DFT results

According to r2SCAN+U, Cu₃GeNbO₁₁Ta₂ [C2/c] has a ΔHf of -2.24 eV per atom. According to PBEsol, Co₃GeSi₅ [P3m1] has a net magnetic moment μ of 0.00 μB/atom. At the r2SCAN+rVV10 level, Mg5OS4 [P3m1] shows a volume of 16.8 Å^3/atom. According to r²SCAN, Zr₂Ge (zirconium germanide) [I4/mcm] has a D_calc of 7.05 g/cm³, a ΔE vs. competing phases of -25 meV/atom, a cohesive energy per atom of 5.89 eV per atom and a density of states at the Fermi level of 0.45 per eV per atom.